DFT results

## Bi₂Sb₆SeS₁₁ (space group Pm, #6)
DFT-LDA results
remark: doubtful: it includes the strain energy of another functional's geometry
ΔH_mix relative to BiSb₃Se₆ (Cm) and BiSb₃S₆ (Cm): -2.775 meV/atom

## BiSb₃Se₂S₄ (space group Pm, #6)
DFT-LDA results
remark: doubtful: it includes the strain energy of another functional's geometry
ΔH_mix relative to BiSb₃Se₆ (Cm) and BiSb₃S₆ (Cm): -9.596 meV/atom